Simulation summary

Calculations on the reaction NH3* → NH2* + H* on Ir(111) precovered with 1.2 (EtCp) per nm² (1.61 nm² cell) with RPBE//rev-vdW-DF2 yield an activation barrier relative to the adsorbed reactant of 1.26 eV and a transition-state energy relative to the separately adsorbed products of 0.73 eV.
With r²SCAN-D4//ωB97X-D3(BJ), we obtain for the gas-phase ligand exchange Ru(C2H5)Cp(CO)2 + Al(CH3)3 → Ru(CH3)Cp(CO)2 + Al(C2H5)(CH3)2 (remark: not checked against measurements) a heat of reaction ΔH at 298 K of 15.1 kJ mol⁻¹.
With HSE06, we obtain for Si on Zr's site in monoclinic ZrO2 in P21/c (net spin 1 μB at charge +1 and 0 μB at charge 0, in a metastable form at charge 0) (remark: it has rearranged away from the named sites; from an extrapolated curve; such barriers missed their lab check, and real ones can be far lower) a Marcus activation energy for electron capture by the defect in charge state +1 of 1.41 eV.
Calculations on the reaction O-H* + CCTBA → O-Co2(CO)6(C6H10·H)* (CCTBA = dicobalt hexacarbonyl tert-butylacetylene) on amorphous SiO2 with 4.1 OH/nm² (simulation cell cross-section 1.45 nm²) with r²SCAN+rVV10 (remark: one patch of a glass that a learned potential made; the reference surface relaxed to a lower form; the slab has a lower form) yield a d_TS(H–C) of the bond formed in the reaction of 1.13 angstrom, a d_TS(Co–O) of the bond formed in the reaction of 2.93 angstrom, a d_TS(O–H) of the bond cleaved in the reaction of 1.90 angstrom and a lower bound on the imaginary frequency along the reaction coordinate at the transition state of 76 1/cm.